* Li3SbTe3S (R3m): DFT-PBEsol (remark: doubtful: the gap is so narrow that the bands may be inverted) electron band mass 0.26 m_e
* Ti2SnO6 (C2), +2% biaxial strain in the (001) plane: DFT-PBEsol (remark: doubtful) electron band mass 1.60 m_e
* wolframite-type NiWO4, +1.5% uniaxial strain along [001], other dimensions held: DFT-PBEsol electron band mass 0.86 m_e
* Li8S3O (Pm-3m), +1.5% biaxial strain in the (001) plane: DFT-r2SCAN electron band mass 0.47 m_e
* Cd3STe2 (Cm), +2.4% biaxial strain in the (001) plane: DFT-r2SCAN electron band mass 0.10 m_e
* Cd3H4O5 (P-3m1): PBEsol+D3 electron band mass 0.25 m_e
* Mg3HgSTe3 (Pmm2), -0.5% uniaxial strain along [100]: LAK electron band mass 0.22 m_e
* CdSnSi2O7 (C2): DFT-PBEsol electron band mass 0.35 m_e
* KNaH2Te2 (Pm), +3.6% uniaxial strain along [010]: PBE+D3 electron band mass 0.32 m_e
* Ba3GeO4 (Pm-3m): DFT-PBEsol electron band mass 0.33 m_e
* NaAuBr2 (R-3m), at 0.5 GPa: WC electron band mass 0.23 m_e
* TaSbO5 (Pm), -0.8% biaxial strain in the (100) plane: DFT-PBE electron band mass 0.49 m_e
* Mg5Zn2O7 (I4/mmm), -2.4% uniaxial strain along [001]: DFT-PBE electron band mass 0.31 m_e
* Li2TeO3 (Cc), -0.5% biaxial strain in the (100) plane: DFT (LDA) electron band mass 0.98 m_e
* GeC5 (P3m1), +1.2% biaxial strain in the (0001) plane: DFT-PBEsol electron band mass 0.44 m_e
* WMo3S8 (Pmm2): DFT (LDA) (remark: doubtful) electron band mass 0.69 m_e